Computed values

Q: What does r²SCAN+rVV10 give for C12H14O2 (P-1)?
A: The average Bader charge of C is 0.13 e, the average Bader charge of H is 0.06 e and the average Bader charge of O is -1.18 e.

Task: estimate the r2SCAN result for Na3Cr2NpSe6 (#12).
Answer: average Bader charge of Na 0.85 e, average Bader charge of Cr 1.27 e, average Bader charge of Np 1.80 e and average Bader charge of Se -1.15 e

Task: estimate the r2SCAN result for CaGaGe (#62).
Answer: average Bader charge of Ca 1.35 e, average Bader charge of Ga -0.20 e and average Bader charge of Ge -1.15 e

Q: What does r2SCAN give for Pd7InS2 (#139)?
A: The average Bader charge of Pd is 0.00 e, the average Bader charge of In is 0.86 e and the average Bader charge of S is -0.42 e.

Q: What does r²SCAN+rVV10 give for FrTiPo2 (C2/c)?
A: The average Bader charge of Fr is 0.77 e, the average Bader charge of Ti is 1.29 e and the average Bader charge of Po is -1.03 e.

Q: What does r2SCAN give for MnPtRhO6 (#163)?
A: The average Bader charge of Mn is 1.98 e, the average Bader charge of Pt is 1.73 e, the average Bader charge of Rh is 1.63 e and the average Bader charge of O is -0.89 e.

Q: What does r²SCAN+rVV10 give for IrIn4S2 (#12)?
A: The average Bader charge of Ir is -1.18 e, the average Bader charge of In is 0.81 e and the average Bader charge of S is -1.03 e.

Task: estimate the r2SCAN result for La5Rh2Au5 (#12).
Answer: average Bader charge of La 1.53 e, average Bader charge of Rh -0.91 e and average Bader charge of Au -1.17 e

Q: What does r2SCAN give for Sc3PdAl2 (#123)?
A: The average Bader charge of Sc is 1.41 e, the average Bader charge of Pd is -1.77 e and the average Bader charge of Al is -1.23 e.

Task: estimate the r2SCAN result for Cs2ThO3 (C2/m).
Answer: average Bader charge of Cs 0.80 e, average Bader charge of Th 2.65 e and average Bader charge of O -1.42 e

Q: What does r2SCAN give for Hf6RhBi2 (#189)?
A: The average Bader charge of Hf is 0.97 e, the average Bader charge of Rh is -2.50 e and the average Bader charge of Bi is -1.67 e.

Q: What does r²SCAN+U give for YCdCr2O8 (#119)?
A: The average Bader charge of Y is 2.31 e, the average Bader charge of Cd is 1.46 e, the average Bader charge of Cr is 2.16 e and the average Bader charge of O is -1.01 e.

Q: What does r²SCAN+rVV10 give for C19H15NO2S (#2)?
A: The average Bader charge of C is 0.01 e, the average Bader charge of H is 0.06 e, the average Bader charge of O is -1.38 e, the average Bader charge of N is -1.46 e and the average Bader charge of S is 3.15 e.

Q: What does r2SCAN give for TiZn3 (#194)?
A: The average Bader charge of Ti is 1.25 e and the average Bader charge of Zn is -0.42 e.

Task: estimate the r2SCAN result for Sc6Mn2Sb (Immm).
Answer: average Bader charge of Sc 1.09 e, average Bader charge of Mn -2.16 e and average Bader charge of Sb -2.23 e

Task: estimate the r2SCAN result for IrPd3Ga4 (#146).
Answer: average Bader charge of Ir -0.99 e, average Bader charge of Pd -0.50 e and average Bader charge of Ga 0.62 e

Q: What does r2SCAN give for Bi4NiS7 (#12)?
A: The average Bader charge of Bi is 1.36 e, the average Bader charge of Ni is 0.89 e and the average Bader charge of S is -0.91 e.

Q: What does r2SCAN give for Mg2Ni2In (#71)?
A: The average Bader charge of Mg is 1.55 e, the average Bader charge of Ni is -1.32 e and the average Bader charge of In is -0.47 e.

Task: estimate the r2SCAN result for La3Co3Al (Cmcm).
Answer: average Bader charge of La 1.06 e, average Bader charge of Co -1.18 e and average Bader charge of Al 0.36 e

Task: estimate the r²SCAN+rVV10 result for La3IrAs (Cmcm).
Answer: average Bader charge of La 1.27 e, average Bader charge of Ir -2.07 e and average Bader charge of As -1.74 e

Q: What does r2SCAN give for Sc6Zn5 (#71)?
A: The average Bader charge of Sc is 1.39 e and the average Bader charge of Zn is -1.66 e.

Q: What does r2SCAN give for Ti4CBi2 (#139)?
A: The average Bader charge of Ti is 1.24 e, the average Bader charge of C is -2.23 e and the average Bader charge of Bi is -1.36 e.

Q: What does r2SCAN give for La2MgGaS5 (#36)?
A: The average Bader charge of La is 1.84 e, the average Bader charge of Mg is 1.70 e, the average Bader charge of Ga is 1.17 e and the average Bader charge of S is -1.31 e.

Q: What does r²SCAN+rVV10 give for BiNb3Te3 (P63/m)?
A: The average Bader charge of Bi is -0.76 e, the average Bader charge of Nb is 0.94 e and the average Bader charge of Te is -0.69 e.